Computed values

formula  symmetry  case  method  remark  result
CsBiO3  Pm-3m  -2.4% uniaxial strain along [001]  DFT-PBE  doubtful  density of states within about 0.2 eV of the Fermi level 0.562 states/eV per atom
FeAsS  P2$_1$/c, no. 14  (001) biaxial strain, ε = -2.25%  DFT-r2SCAN  -  energy relative to the unstrained cell 19.08 meV/atom; mean in-plane stress, positive in tension -9.973 GPa
K$_3$TaNb$_2$O$_9$  Amm2, no. 38  (100) biaxial strain, ε = +3%  DFT-r2SCAN  -  lattice constant a 3.919 Å; lattice constant b 17.58 Å; lattice constant c 5.877 Å; density 5.150 g/cm³; mean distance to the nearest neighbour 2.065 Å; shortest distance from K to its first shell of neighbours 2.735 Å
HfZrS$_4$  I-4m2, no. 119  -  DFT-r2SCAN  -  volume 24 Å³ per atom